Simulation summary

Formula & Space group & Case & Theory & Remark & Result \\
\hline
hexagonal GaMoGe & P6$_1$22, hexagonal & - & r2SCAN & +2.01 eV on another face & E$_{ads}$(C) from r2SCAN 2.30 eV \\
trigonal Cu$_7$Pt$_5$Co$_{15}$Ge(0001) & P$\bar{3}$m1, trigonal & slab: large & r2SCAN & - & E$_{ads}$(C) from r2SCAN 4.47 eV; ΔE$_{ads}$(CH$_3$) at the r²SCAN level 0.98 eV; atomic carbon adsorption energy minus CH$_3$ adsorption energy from the r²SCAN meta-GGA 3.49 eV \\
Gd3NiAlO7 & P63 & (11-20) surface & r2SCAN & - & E$_{ads}$(C) from r2SCAN 4.91 eV; ΔE$_{ads}$(H$_2$O) at the r²SCAN level -1.44 eV; atomic carbon adsorption energy minus H$_2$O adsorption energy from the r²SCAN meta-GGA 6.36 eV \\
orthorhombic Ir$_4$TiHfSc$_2$(110) & Immm, orthorhombic & - & r2SCAN & - & E$_{ads}$(C) from r2SCAN 1.95 eV; E$_{ads}$(O) from r2SCAN -2.23 eV; r2SCAN adsorption energy of C relative to that of O 4.18 eV \\
rhombohedral LaMo$_6$S$_8$ (lanthanum molybdenum sulfide) & R$\bar{3}$, rhombohedral & (11$\bar{2}$0) surface plane, slab: large & r2SCAN & - & E$_{ads}$(C) from r2SCAN 3.61 eV; E$_{ads}$(O) from r2SCAN 0.05 eV; r2SCAN adsorption energy of C relative to that of O 3.56 eV \\
orthorhombic Zn$_5$BeAu$_3$Cu$_6$ & Imm2, orthorhombic & slab: large & r2SCAN & +3.61 eV on another face & E$_{ads}$(C) from r2SCAN 2.58 eV \\
Mo3Zn2N & P4132 & slab: large & r2SCAN & +0.89 eV and +1.59 eV on other faces & E$_{ads}$(C) from r2SCAN 0.71 eV \\
m-Ni$_4$B$_3$ & - & - & r2SCAN & +1.79 eV on another face & E$_{ads}$(C) from r2SCAN 2.32 eV \\
Co18Au20Ge3 & P-3 & (0001) surface, slab: large & r2SCAN & - & E$_{ads}$(C) from r2SCAN 4.08 eV; ΔE$_{ads}$(CH$_3$) at the r²SCAN level 0.77 eV; atomic carbon adsorption energy minus CH$_3$ adsorption energy from the r²SCAN meta-GGA 3.30 eV \\
trigonal GaCu$_3$Ni$_6$Si$_2$(0001) & P$\bar{3}$m1, trigonal & slab: large & r2SCAN & - & E$_{ads}$(C) from r2SCAN 4.63 eV; ΔE$_{ads}$(CH$_3$) at the r²SCAN level 0.72 eV; atomic carbon adsorption energy minus CH$_3$ adsorption energy from the r²SCAN meta-GGA 3.91 eV \\
trigonal Ru$_3$TiGe$_2$(0001) & P$\bar{3}$m1, trigonal & slab: large & r2SCAN & - & E$_{ads}$(C) from r2SCAN 2.05 eV; E$_{ads}$(O) from r2SCAN 0.60 eV; r2SCAN adsorption energy of C relative to that of O 1.45 eV \\
trigonal Cu$_3$Pt$_5$Co$_{15}$Ge(0001) & P$\bar{3}$m1, trigonal & slab: large & r2SCAN & - & E$_{ads}$(C) from r2SCAN 4.45 eV; ΔE$_{ads}$(CH$_3$) at the r²SCAN level 0.81 eV; atomic carbon adsorption energy minus CH$_3$ adsorption energy from the r²SCAN meta-GGA 3.63 eV \\
tetragonal AlCd$_3$Pd$_4$(112) & P4/mmm, tetragonal & slab: large & r2SCAN & - & E$_{ads}$(C) from r2SCAN 3.92 eV; ΔE$_{ads}$(CH$_3$) at the r²SCAN level 0.83 eV; atomic carbon adsorption energy minus CH$_3$ adsorption energy from the r²SCAN meta-GGA 3.09 eV \\
Co3Ga4 & Amm2 & (001) surface, slab: large & r2SCAN & - & E$_{ads}$(C) from r2SCAN 2.48 eV; E$_{ads}$(O) from r2SCAN -0.57 eV; r2SCAN adsorption energy of C relative to that of O 3.05 eV \\
trigonal Zn$_4$Co$_3$(0001) & P$\bar{3}$m1, trigonal & slab: large & r2SCAN & - & E$_{ads}$(C) from r2SCAN 5.10 eV; E$_{ads}$(O) from r2SCAN 0.61 eV; r2SCAN adsorption energy of C relative to that of O 4.48 eV \\
tetragonal In$_2$Pd$_{11}$Ti$_7$(001) & P4/mmm, tetragonal & - & r2SCAN & - & E$_{ads}$(C) from r2SCAN 3.95 eV \\